DD-RSH-CAM run on monoclinic As2Se3 in P21/c, Hf on As's site, on the 4e site with 3 Se neighbours at a mean 2.42 Å finished: nearest-neighbour Hf–Se distance, charge state +1 = 2.52 Å, Δr(Hf) from the lattice site, q = +1 = 0.63 Å, nearest-neighbour Hf–Se distance, charge state 0 = 2.60 Å, Δr(Hf) from the lattice site, q = 0 = 0.73 Å, nearest-neighbour Hf–Se distance, charge state -1 = 2.61 Å, Δr(Hf) from the lattice site, q = -1 = 0.68 Å
HSE06 (relaxed in HSE06) run on Cl on O's site in amorphous InGaZnO4 (cooled at 270 K/ps), at an O site originally bonded to Ga at 1.90 Å, Ga at 2.04 Å, In at 2.12 Å, In at 2.30 Å, Fermi level at the conduction band minimum, against ½Cl2 and ½O2 (remark: a learned potential made the glass; not checked against measurements; one site in one model; includes a lasting rearrangement of the glass) finished: formation energy of the defect in the +1 charge state = 2.29 eV
r2SCAN on r2SCAN+rVV10 geometries run on Ru(0001), with a quarter layer of O in hcp hollows (2×2), surface Ru atom (bonded to O and 9 Ru, and to In of the adsorbate; 1.2 Å below the adsorbate-free surface's top heavy atom; one of 3 alike) beside intact adsorbed InCl3, coverage 0.99 per nm² (remark: partly dissociated, with a bond stretched by over 18%; at best metastable, as a reacted form is lower) finished: initial-state Bader charge of Ru (no core hole) = 0.19 e, Q_Bader of Ru (final state, incl. core-hole charge) = -0.12 e, initial-state ΔBE(Ru 3d5/2) range across like atoms (max − min) = 0.14 eV
HSE06 + Boltzmann transport with a constant mean free path run on Li2Ga intermetallic in Cmcm, #63, structure optimized with r2SCAN, axes chosen so that b > a > c (remark: not checked against measurements) finished: transverse orbital magnetoresistance Δρ/ρ at Bλ = 100 T nm (averaged over three axes) = 1.1 %, transverse orbital magnetoresistance Δρ/ρ at Bλ = 1000 T nm (averaged over three axes) = 22 %, three-axis-averaged longitudinal orbital magnetoresistance at Bλ = 100 T·nm = 0.17 %, three-axis-averaged longitudinal orbital magnetoresistance at Bλ = 1000 T·nm = 6.3 %
HSE06-D3(BJ)//r2SCAN+rVV10 run on amorphous SiO2 with 4.1 OH/nm², reaction Mo(cht)(CO)3 → Mo(cht)(CO)2* + CO (Mo(cht)(CO)3 = tricarbonyl(cycloheptatriene)molybdenum) at a full inhibitor layer of (dimethylamino)trimethylsilane (bound by SiMe3(NMe2) + H* → SiC3H9* + C2H7N; 2.8 per nm²), supercell area of 1.45 nm² (remark: not checked against measurements; one patch of a glass that a learned potential made; the slab has a lower form) finished: reaction energy including product desorption, relative to the separated reactants = 1.66 eV
r²SCAN run on amorphous indium zinc oxide with an atomic In:Zn ratio of 1:3, In atom (bonded to 5 O; 3.67 Å from the defect) at an O vacancy (charge +2; the missing O was bonded to 3 In and 1 Zn; nearest metals In at 2.0 Å, In at 2.2 Å, In at 2.6 Å, Zn at 2.8 Å and Zn at 2.9 Å) (remark: such values missed their lab check, which had only other elements; a learned potential made the glass; includes a lasting rearrangement of the glass) finished: nuclear quadrupole interaction constant C_Q(¹¹⁵In) = 198 MHz, electric field gradient asymmetry parameter = 0.81
r²SCAN run on wurtzite AlN doped with 16.7% Y on the cation sites, with the dopants aligned in continuous columns along the c axis, fully relaxed Al40Y8N48 supercell, single-domain (remark: not checked against measurements) finished: C11 = 321 GPa, C12 = 144 GPa, C13 = 109 GPa, C33 = 322 GPa, C44 = 101 GPa
GGA-PBEsol run on monoclinic (P21/c) Hf0.5Zr0.5O2 with Al on 6.25% of the cation sites and compensating vacancies on 1.56% of the O sites, clamped to the polar phase's (001) plane at +2% biaxial strain, in its own lowest orientation, one quasi-random Hf15Zr15Al2O63 cell (remark: not checked against measurements) finished: calculated band gap (counting any defect levels) = 3.74 eV
r²SCAN run on amorphous indium gallium oxide with an atomic In:Ga ratio of 3:1, O atom (bonded to 4 In at 2.10 to 2.24 Å), quenched, defect-free, sample ID 4 (remark: such values missed their lab check; a learned potential made the glass) finished: nuclear quadrupole coupling constant C_Q of ¹⁷O = -1.97 MHz, electric field gradient asymmetry parameter = 0.64
r2SCAN+rVV10 run on a-LaAlO3 (remark: a learned potential made the glass) finished: mass-to-volume ratio = 4.99 g cm⁻³
r²SCAN run on amorphous In-Ga-Zn oxide (In:Ga:Zn = 3:1:2), O atom (bonded to 3 In and 1 Zn at 1.92 to 2.40 Å), defect-free, quenched sample 1 (remark: such values missed their lab check; a learned potential made the glass) finished: nuclear quadrupole coupling constant C_Q of ¹⁷O = -2.54 MHz, electric field gradient asymmetry parameter = 0.24
HSE run on ordered Hf0.5Zr0.5O2 in Pc, #7, point defect Ga_Hf, polar orthorhombic phase, Hf and Zr in alternate (001) planes, charge 0, spin 1/2, about C1 symmetry, nucleus: O with 1 Hf at 2.03 Å, 1 Ga at 2.05 Å and 1 Zr at 2.15 Å, 2.55 Å from the atom with the most spin (remark: a lower, rearranged state exists) finished: spin-up minus spin-down p occupation in the atom's PAW sphere = 0.064 electrons
HSE06 on r2SCAN geometries run on non-crystalline In–Ga–Zn oxide with [In]:[Ga]:[Zn] = 2:1:2, O atom (bonded to 2 In and 1 Ga; to 1 In, 1 Ga and 1 Zn without the defect; 2.48 Å from the defect) at interstitial H (charge -1; as H on metal; nearest metals Zn at 1.6 Å, In at 2.1 Å, Zn at 2.5 Å, Ga at 2.5 Å and Zn at 3.2 Å) (remark: such values missed their lab check; a learned potential made the glass; usually not the lowest form at this charge; includes a lasting rearrangement of the glass) finished: nuclear quadrupole coupling constant C_Q of ¹⁷O = -4.23 MHz
rev-vdW-DF2 run on elementary step SiIOCH(CH2N(CH3)2)(CH3)* → dmap* + SiI* on NiSi(111) with Ni/Si termination, dmap: 1-dimethylamino-2-propoxide (remark: this method missed its lab check; close to its periodic image, so may depend on the cell's size; the barrier may be too low, as DFT didn't follow the whole path) finished: forward activation barrier from the adsorbed reactant = 0.10 eV
r2SCAN+rVV10 run on Si(111) with a full layer of H, one on each top Si atom, etch step (*Si)SiH2Cl + HF(g) → *SiH + SiH2ClF(g) (HF breaking the last Si-Si back bond), cell area 1.15 nm² (remark: this method missed its lab check on barriers) finished: Ea from the adsorbed state = 1.49 eV, ETS relative to the separated reactants = 1.24 eV, reverse activation barrier relative to the adsorbed products = 2.53 eV
r2SCAN with HSE06 band edges run on wurtzite GaN in P63mc, Mg on Ga's site (remark: a further charge may be stable; this method missed its lab check) finished: maximum stable charge state = 0.00 e, minimum stable charge q_min = -1 e
r²SCAN run on amorphous In-Ga-Zn oxide (In:Ga:Zn = 2:1:1), nearest metal to an H on metal at an O vacancy holding one H (charge -1; with two electrons trapped on metals) (remark: such values missed their lab check; a learned potential made the glass; most sites may ionize in a larger cell; some sites aren't minima in HSE06; some sites include a lasting rearrangement of the glass; most sites are probably less stable than at charge +1) finished: absolute ⁷¹Ga C_Q (mean of 6 sites where that metal is Ga) = 20.7 MHz, ⁷¹Ga nuclear quadrupole coupling constant C_Q (smallest absolute value, 6 sites with Ga in that position) = 13.6 MHz, max abs(C_Q) of ⁷¹Ga for 6 sites with Ga as that atom = 27.8 MHz, 1σ scatter in the magnitude of C_Q(⁷¹Ga) over 6 sites occupied by Ga = 5.8 MHz
RPBE ΔSCF on r2SCAN+rVV10 geometries run on Mo(110), with half a layer of O in threefold hollows (2×1), C atom (bonded to 3 H and S) of intact adsorbed MeSO3H, coverage 0.89 per nm² (remark: not checked against measurements; at best metastable, as a reacted form is lower) finished: core-level C 1s binding-energy shift (relative to C bonded to 3 H and S in gaseous MeSO3H, after adding the adsorbate-free surface's work function) = -1.30 eV
r2SCAN+rVV10 run on atomic oxygen on the bare IrO2(110) surface, surface concentration 0.83E14 cm-2 (remark: the thin slab distorts) finished: adsorbate net charge from Bader analysis = -0.53 e, adsorbate-induced work function change = 0.33 eV, magnitude of the net Hirshfeld spin moment on the adsorbate = 0.82 μ_B
PBEsol on r2SCAN+rVV10 geometries run on 180° wall between polar domains on the (10-10) plane of wurtzite Al0.833Sc0.083B0.083N, IDB* (zigzag) domain wall, one random supercell of 216 sites, no configurational averaging (remark: not checked against measurements; the walls aren't all flat) finished: areal energy density of the domain wall = 249 mJ/m², mean barrier for sideways motion of the flat domain wall by one step = 460 mJ/m²
B2GP-PLYP-D3(BJ)//ωB97X-D3(BJ) run on gaseous Nb(SH), name: (sulfanyl)niobium (remark: the triplet is spin-contaminated, so the true gap may differ much) finished: electronic energy of the triplet state with respect to the quintet state = 0.53 eV
transition-state theory on RPBE//r2SCAN+rVV10 run on Ge monolayer on Si(001)-(2×1), bare except at the reaction site, reaction H* + H* → H2(g) (recombinative desorption) at the two atoms of one dimer (Ge-H and Ge-H), surface supercell of 2.36 nm² (remark: r2SCAN+rVV10 missed its lab check on barriers; a higher saddle may lie on the way; other bonds change too; the surface rearranged as it relaxed) finished: base-10 logarithm of the barrier-crossing rate constant in s⁻¹ at 400 °C = 0.6, base-10 logarithm of the barrier-crossing rate constant in s⁻¹ at 600 °C = 3.6, base-10 logarithm of the barrier-crossing rate constant in s⁻¹ at 800 °C = 5.5, base-10 logarithm of the barrier-crossing rate constant in s⁻¹ at 1000 °C = 6.8
r2SCAN ΔSCF on r2SCAN+rVV10 geometries run on pristine CoSi2(111) terminated by a complete Si–Co–Si triple layer, Cl atom (bonded to Ta; Cl-Ta 2.36 Å) of intact adsorbed TaCl5, areal coverage of 0.91 per square nanometer (remark: not checked against measurements; at best metastable, as a reacted form is lower; a charge-transfer final state, so the main line may lie higher) finished: shift in chlorine 2p3/2 binding energy, referred to the vacuum level by adding the adsorbate-free surface's work function, from that of Ta-bonded Cl lying 2.27 Å from its heavy neighbor in TaCl5 vapor = -3.24 eV, final-state (screening) part of the Cl 2p3/2 shift (relative to Cl bonded to Ta in gaseous TaCl5, 2.27 Å from its heavy neighbour, after adding the adsorbate-free surface's work function) = -2.06 eV
HSE run on HfBi2 intermetallic in Pnnm, #58, structure optimized with r2SCAN, axes chosen so that b > a > c (remark: without dispersion, so weakly bound layers or chains may lie too far apart) finished: G/A (ballistic) across (001) = 0.106 ×10¹⁵ S/m², G/A (ballistic) across (100) = 0.0700 ×10¹⁵ S/m², G/A (ballistic) across (010) = 0.109 ×10¹⁵ S/m², G/A (ballistic) across (110) = 0.0822 ×10¹⁵ S/m², G/A (ballistic) across (101) = 0.102 ×10¹⁵ S/m², G/A (ballistic) across (011) = 0.107 ×10¹⁵ S/m²